Computed values

Se substituting for Si (site 1 of 7) in 21R-SiC in R3m (14.3% Se) was studied in optB88-vdW (remark: doubtful: the moment doesn't fit the electron count, so bands are partly filled on this k-mesh), where its total spin magnetic moment of the cell equals 0.808 μB and its largest single-site spin moment (m_max) equals 0.281 μB.

N_O (site 3 of 3) in NaPb2O6I in P21/c (on 1 of 24 sublattice sites) was studied in r²SCAN, where its total spin magnetic moment of the cell equals 1 μB and its largest single-site spin moment (m_max) equals 0.678 μB.

Within r2SCAN+rVV10, neutral In_Hf (site 1 of 2) in CuInHf2O6 in R3 (40 atoms/cell) (remark: doubtful) is found to have a total spin magnetic moment of the cell of 1 μB.

A neutral I interstitial in InAlI4 in P21/m (24-atom cell) was studied in optB88-vdW (remark: doubtful), where its total spin magnetic moment of the cell equals 0.000 μB and its largest single-site spin moment (m_max) equals 0.000 μB.

Within r²SCAN, Ba_Y (site 2 of 3) in monoclinic Y2O3 (on 1 of 12 sublattice sites) is found to have a total spin magnetic moment of the cell of 1 μB and a largest single-site spin moment (m_max) of 0.468 μB.

Within HSE, Bi substituting for Ru in KScRu2O6 in Imm2 (1 in 6) is found to have a total spin magnetic moment of the cell of 11 μB and a largest single-site spin moment (m_max) of 1.535 μB.

N_O (next to 2 Al, 1 Fe and 1 Mg) in MgFeAlO4 in Imma (on 1 of 16 sublattice sites) was studied in DFT-LDA, where its total spin magnetic moment of the cell equals 1 μB and its largest single-site spin moment (m_max) equals 3.815 μB.

Within r²SCAN, Bi_Ti in LiNbO3-type MgTiO3 (on 1 of 8 sublattice sites) is found to have a total spin magnetic moment of the cell of 0.999 μB and a largest single-site spin moment (m_max) of 0.165 μB.

Within rMS-RPBEl, Au_Cd (site 1 of 3) in ordered Mg0.25Cd0.75S in P3m1 (on 1 of 12 sublattice sites) (remark: doubtful: the moment doesn't fit the electron count, so bands are partly filled on this k-mesh) is found to have a total spin magnetic moment of the cell of 0.779 μB and a largest single-site spin moment (m_max) of 0.224 μB.

Zr6Si2O15F in P1 (mid pair) was studied in r²SCAN, where its total spin magnetic moment of the cell equals 0.000 μB, its largest single-site spin moment (m_max) equals 0.426 μB and its pair binding energy (negative = bound) equals -0.126 eV.

A neutral H interstitial in LuPb2SbO6 in C2/m (30-atom cell) was studied in MGGAC (remark: doubtful: the cell's symmetry or starting geometry may have kept it from a lower structure), where its total spin magnetic moment of the cell equals 1 μB and its largest single-site spin moment (m_max) equals 0.262 μB.

Co_Cu in wurtzite-stannite Cu2ZnGeS4 (x_Co = 12.5%) was studied in r²SCAN, where its total spin magnetic moment of the cell equals 2 μB and its largest single-site spin moment (m_max) equals 1.807 μB.

Ga_Pb in pyrite-type PbO2 (on 1 of 8 sublattice sites) was studied in HSE (remark: doubtful: the moment doesn't fit the electron count, so bands are partly filled on this k-mesh), where its total spin magnetic moment of the cell equals 1.25 μB and its largest single-site spin moment (m_max) equals 0.207 μB.

Within HSE, Bi_Mn in Ag4Mn3Te8 in R-3m (on 1 of 6 sublattice sites) is found to have a total spin magnetic moment of the cell of 18.4 μB and a largest single-site spin moment (m_max) of 4.410 μB.

Within DSH, neutral Se_Au in KNaAu2Se2 in Amm2 (24 atoms/cell) (remark: doubtful) is found to have a total spin magnetic moment of the cell of 0.250 μB and a largest single-site spin moment (m_max) of 0.093 μB.

Within r²SCAN, Mo_Ta in Sr2ScTaO6 in C2/m (on 1 of 4 sublattice sites) is found to have a total spin magnetic moment of the cell of 1 μB and a largest single-site spin moment (m_max) of 0.569 μB.

Within SOGGA11, neutral V_O (next to 1 Sb) in Ba4NiSbO8 in Cmmm (28 atoms/cell) is found to have a total spin magnetic moment of the cell of 2 μB and a largest single-site spin moment (m_max) of 0.899 μB.

Zn_Al in CuAlBr4 in P-42c (on 1 of 4 sublattice sites) was studied in r²SCAN (remark: doubtful), where its total spin magnetic moment of the cell equals 0.999 μB.

Within r2SCAN+D3(BJ)-ATM, Br_Te (next to 3 Al) in Ga3AlTeSe3 in P3m1 (on 1 of 6 sublattice sites) (remark: doubtful: the moment doesn't fit the electron count, so bands are partly filled on this k-mesh) is found to have a total spin magnetic moment of the cell of 0.573 μB and a largest single-site spin moment (m_max) of 0.036 μB.

Within optPBE-vdW, neutral V_Sb in Ga4PAs2Sb in Pm (32 atoms/cell) (remark: doubtful) is found to have a total spin magnetic moment of the cell of 0.324 μB and a largest single-site spin moment (m_max) of 0.051 μB.

Within GGA-PBEsol, neutral Mg_Sc (site 1 of 2) in Mg3Sc2SiO8 in Cm (28 atoms/cell) is found to have a total spin magnetic moment of the cell of 1 μB and a largest single-site spin moment (m_max) of 0.139 μB.

Neutral Cs_i in Cs3H2F in P-3m1 (24 atoms/cell) was studied in r²SCAN, where its total spin magnetic moment of the cell equals 1 μB and its largest single-site spin moment (m_max) equals 0.035 μB.

Neutral Sb_Ga (site 1 of 3) in ordered In0.25Ga0.75Sb in Pm (32 atoms/cell) was studied in r²SCAN, where its total spin magnetic moment of the cell equals 0.000 μB and its largest single-site spin moment (m_max) equals 0.000 μB.

Within HISS, neutral Co_Zn in CoZnSnO4 in Imma (28 atoms/cell) is found to have a total spin magnetic moment of the cell of 15 μB and a largest single-site spin moment (m_max) of 2.700 μB.

Within r2SCAN+D3(BJ), neutral V_Cu in K2CuP in Cmcm (32 atoms/cell) is found to have a total spin magnetic moment of the cell of 1 μB and a largest single-site spin moment (m_max) of 0.170 μB.

Within HSEsol, a neutral Ga vacancy (site 3 of 6) in InGa6As6Sb in Cm (42-atom cell) (remark: doubtful) is found to have a total spin magnetic moment of the cell of 1 μB and a largest single-site spin moment (m_max) of 0.192 μB.

C substituting for O in reidite (ZrSiO4) in I41/a (1 in 16) was studied in r²SCAN, where its total spin magnetic moment of the cell equals 2 μB and its largest single-site spin moment (m_max) equals 0.936 μB.

Within r²SCAN, Al_Zn (8-fold site) in Sc5CoZn4 in P4/mmm (on 1 of 16 sublattice sites) (remark: doubtful) is found to have a total spin magnetic moment of the cell of 2.201 μB.

Within GGA-PBEsol, Ti_Sc in YScAl2N4 in P2/m (on 1 of 4 sublattice sites) (remark: doubtful) is found to have a total spin magnetic moment of the cell of 0.156 μB and a largest single-site spin moment (m_max) of 0.047 μB.

Te_Br in Cs2PtCl2Br2 in Pmm2 (on 1 of 8 sublattice sites) was studied in WC, where its total spin magnetic moment of the cell equals 1 μB and its largest single-site spin moment (m_max) equals 0.740 μB.

Neutral V_Mg in Mg4HfSnO8 in F-43m (28 atoms/cell) was studied in mBJ, where its total spin magnetic moment of the cell equals 2 μB and its largest single-site spin moment (m_max) equals 0.495 μB.

Pt substituting for Ag in Rb2AgBr3 in Pnma (1 in 8) was studied in r²SCAN, where its total spin magnetic moment of the cell equals 1 μB and its largest single-site spin moment (m_max) equals 0.681 μB.